DFT results

KSbS2 (space group R-3m) by TPSS => formation energy from the elements -0.7 eV atom⁻¹